Simulation summary

MS-B86bl gives Ba$_2$La$_2$SiGe$_3$ in Cm, #8 (remark: doubtful: it includes the strain energy of another functional's geometry) an excess enthalpy over a mechanical mixture of Cmcm BaLaSi$_2$ and Cmcm BaLaGe$_2$ of 5.881 meV atom⁻¹.